First-principles data

* copper (Fm-3m), decohesion at a (111) layer of ruthenium atoms substituting for copper, 6.03 Ru atoms/nm² (1 per 3 primitive surface cells), charge-neutral supercell, cleaved between atomic layers 2.06 Å apart: RPBE on rescaled r2SCAN geometries (remark: the same calculation in r2SCAN missed its lab check; may be of another magnetic state) change in relaxed cleavage energy per ruthenium atom (energy of segregation from the crystal to the cleaved surface, negative means embrittlement) 0.25 eV, relative change in relaxed work of separation with respect to the pure crystal 10.3 %